First-principles data

1. monoclinic LuPd₂Au (space group C2/m): r2SCAN+SOC computed bandgap energy 0.00 eV
2. Nb5Ni (space group Cmmm), -2% biaxial strain in the (001) plane: hybrid DFT (HSE06) computed bandgap energy 0.00 eV
3. tetragonal ZrTi₂CuN (space group P4/mmm): HSEsol+SOC computed bandgap energy 0.00 eV
4. tetragonal GeSi₅ (space group I4̄m2), [001] axis strained by -2.4%, remaining dimensions unchanged: B1WC computed bandgap energy 0.93 eV
5. tetragonal BeRuTi₂ (space group P4/mmm): DFT-LDA computed bandgap energy 0.00 eV
6. monoclinic Fe₁₀SiGe (space group C2/m): hybrid DFT (HSE06) computed bandgap energy 0.00 eV
7. tetragonal CdInAlSe₄ (space group I4̄): hybrid DFT (HSE06) computed bandgap energy 2.37 eV
8. tetragonal Ga₄GeAs₂Se (space group I4̄2m): GW (G₀W₀@HSE06) computed bandgap energy 1.54 eV
9. rhombohedral Mg₂HfTiO₆ (space group R3), -0.75% [0001] uniaxial strain: r2SCAN-L computed bandgap energy 3.72 eV
10. monoclinic Pb₂ZnSn₃S₆ (space group C2/m): hybrid DFT (HSE06) computed bandgap energy 0.83 eV
11. Cu2CdZnO4 (space group I-42m): DFT (PBEsol) computed bandgap energy 0.00 eV
12. rhombohedral LuSc₃O₆ (space group R3), in the LaSc₃O₆ lattice: hybrid DFT (HSE06) computed bandgap energy 5.93 eV